Calculations on *CH3CH(CH3)OH → *CH3CH(CH3)O + *H on N(CH3)2*-precovered Mo(110), 4.5 N(CH3)2* nm⁻² (1.12 nm² cell) with r²SCAN+rVV10//rev-vdW-DF2 (remark: the same calculation in rev-vdW-DF2 missed its lab check on clean surfaces' barriers; the layer rearranges into a higher form than its reference, and a lower one may exist) yield an activation energy from the adsorbed reactant of 0.32 eV. With r²SCAN+rVV10//rev-vdW-DF2, we obtain for N2O* → N2* + O* on Ru(0001) precovered with 0.6 cymene nm⁻² (1.59 nm² cell, cymene: p-cymene) (remark: the same calculation in rev-vdW-DF2 missed its lab check on clean surfaces' barriers) an activation energy from the adsorbed reactant of 0.13 eV and a reverse barrier referenced to the products adsorbed separately of 3.13 eV. With rev-vdW-DF2, we obtain for cyclo[C(CH3)CH2CH2CH2CH2]* → cyclo[C(CH3)CH2CH2CH2CH]* + H* on Ir(100) (remark: this method missed its lab check) an activation energy from the adsorbed reactant of 0.23 eV.